Simulation summary

- Sr2ZnN2 (I4/mmm, tetragonal), free carriers (electrons): r2SCAN with spin–orbit coupling (remark: The undoped crystal's own electrons and holes change the coefficient by 10 μV/K or more up to 10¹⁸ per cm³ at 900 K, and the second set's often at heavier doping and lower temperature too. Those values hang on the gap, and on giving electrons and holes the same relaxation time. r2SCAN usually makes a gap too narrow. HSE06 gives these bands a gap of 1.64 eV) Seebeck coefficient at 300 K and a carrier concentration of 1e+18 cm⁻³ -409 μV K⁻¹, Seebeck coefficient at 300 K and a carrier concentration of 1e+19 cm⁻³ -228 μV K⁻¹, Seebeck coefficient at 300 K and a carrier concentration of 1e+20 cm⁻³ -130 μV K⁻¹, Seebeck coefficient at 300 K and a carrier concentration of 1e+21 cm⁻³ -85 μV K⁻¹
- Ba2HfTiN4 (P4mm): r²SCAN one-dimensional r.m.s. amplitude of vibration of barium atoms at 298 K 0.090 Å, one-dimensional r.m.s. amplitude of vibration of hafnium atoms at 298 K 0.060 Å, one-dimensional r.m.s. amplitude of vibration of titanium atoms at 298 K 0.064 Å, one-dimensional r.m.s. amplitude of vibration of nitrogen atoms at 298 K 0.088 Å